Computed values

Formula; Symmetry; Case; Method; Atomic volume [Å³/atom]
Hf4Al3C6; P6_3/mmc; -; DFT-PBEsol; 11.8
BaSrZrTiO6; Pmm2; +0.75% uniaxial strain along [001]; vdW-DF-C09; 13.4